Simulation summary

zinc-blende NbN (F-43m) by r2SCAN meta-GGA -> theoretical density 6.627 g/cm³, ⟨d$_{NN}$⟩ 2.057 Å, cell length a 4.750 Å, min. NN distance for Nb 2.057 Å; vs measured: NbN (phase not stated): density 8 g/cm³
galena (lead sulphide) (Fm$\bar{3}$m), started as R3m by GGA-PBEsol -> theoretical density 7.730 g/cm³, ⟨d$_{NN}$⟩ 2.951 Å, cell length a 5.902 Å, min. NN distance for Pb 2.951 Å; vs measured: density 7.5973 g/cm³ (cubic), a = 5.936 Å (cubic, 299 K)
cubic lanthanum aluminum oxide (Pm$\bar{3}$m), +0.75% biaxial strain in the (001) plane by GGA-PBEsol -> theoretical density 6.536 g/cm³, ⟨d$_{NN}$⟩ 2.046 Å, min. O–1NN distance 1.878 Å, maximum first-shell O–neighbour separation r$_{max}$ 1.902 Å, perpendicular strain ε$_⊥$ along the (001) normal -0.540 %; vs measured: unstrained LaAlO3 (perovskite, R-3c): density 6.532 g/cm³ (from unit-cell volume)
ordered AlP$_{0.6}$Sb$_{0.4}$ (R3m) by GGA-PBE -> theoretical density 3.220 g/cm³, ⟨d$_{NN}$⟩ 2.457 Å, cell length a 4.089 Å, lattice constant c 50.36 Å, avg. NN distance at the Sb site (4 neighbors) 2.612 Å